crystal & symmetry & system & method & result \\
\hline
La2ZnTiO6 & P2_1/c, #14 & - & r2SCAN meta-GGA & bulk modulus B 163 GPa \\
Bi12SiO20 & I23 & Mg on Bi's site & the study of a defect (r²SCAN, against HSE06's band edges) & defect formation energy E_f (E_F at midgap, most favorable chemical potentials) 1.10 eV \\
NaIn(SeO4)2 & C2/m, #12 & - & G₀W₀@r²SCAN & calculated E_g (G0W0) 5.74 eV \\
Ca4Ta2O9 & P-3c1, #165 & - & r2SCAN meta-GGA & self-trapped hole (STH) level above E_v 2.22 eV; hole self-trapping energy 0.90 eV; O-centered hole polaron level depth 2.22 eV \\
BaGaAlSe4 & P4/nbm & - & DD-r²SCANH with spin-orbit coupling & E_g^dir − E_g (DD-r2SCANH) 0.00 eV \\
Ag4Ge & I4/m, #87 & - & r2SCAN meta-GGA & ρ_calc 9.66 g/cm3; ΔE vs. competing phases 113 meV atom⁻¹; cohesive energy per atom 2.96 eV atom⁻¹; DOS at E_F 0.32 per eV per atom \\
CuZn2GaTe4 & I-4, #82 & no spin & r2SCAN meta-GGA & ρ_calc 5.75 g/cm3; cohesive energy per atom 2.79 eV atom⁻¹ \\
ordered LiBr0.5Cl0.5 & P3m1, #156 & - & an optimally tuned hybrid (PBE-based) & short-range HFX fraction α_SR (tuned) 52.4 %; Wannier spread Ω of the orbital used for tuning 1.67 Å² \\
Li2Ge2O5 & Ccc2 & - & HSE06 hybrid DFT & calculated electronic band gap 5.3 eV \\
AgCuZnSiTe4 & I-4, #82 & - & r²SCAN+rVV10 & ρ_calc 5.81 g/cm3; ΔE vs. competing phases 3 meV atom⁻¹; cohesive energy per atom 3.18 eV atom⁻¹ \\
La4NiMnTi2O12 & P-1, #2 & neutral Ti vacancy (V_Ti), Ti-rich & r²SCAN+U & E_form 7.3 eV \\
TlWCl6 & Cm & - & r2SCAN meta-GGA & ρ_calc 4.17 g/cm3; ΔE vs. competing phases 9 meV atom⁻¹; cohesive energy per atom 3.35 eV atom⁻¹ \\
Cd3O2S & Cc, #9 & - & r2SCAN meta-GGA & electronic contribution to the dielectric constant from r2SCAN 6.53 \\
KAgZrS3 & P2_1/m, #11 & - & DD-r²SCANH with spin-orbit coupling & E_g^dir − E_g (DD-r2SCANH) 0.11 eV \\
LaCoAl4 & Pmma, #51 & compare: mixture & PBEsol against the same mixture relaxed again & PBEsol energy relative to the mixture of competing phases -23 meV atom⁻¹ \\
CaAgAsO4 & Cmcm & neutral O vacancy & r2SCAN meta-GGA & net moment change per monovacancy (ΔM_vac) 0.00 μ_B \\